## monoclinic TiZrSnS2Se4 in Cm
r2SCAN+D3(BJ) results
remark: doubtful: the cell and its end members may not have kept one structure
ΔH_mix relative to TiSn2S2Se4 (C2/m) and TiZr2S2Se4 (C2/m): 11.38 meV per atom